DFT results

formula  system  functional  result
adsorbed SOCl₂ on alpha-quartz SiO₂(0001), 9.7 geminal SiOH/nm²  intact molecule, surface coverage 0.70 nm^-2  r2SCAN+rVV10  d_min(S_ads···O_surf), nonbonded 3.00 Å; largest change in S-O bond length on adsorption 0.006 Å; largest change in S-Cl bond length on adsorption -0.005 Å
H2S adsorbed on bare α-MoO3(010)  coverage 0.77 per nm², intact  r2SCAN+rVV10  d_min(S_ads···O_surf), nonbonded 3.19 Å; largest change in S-H bond length on adsorption 0.001 Å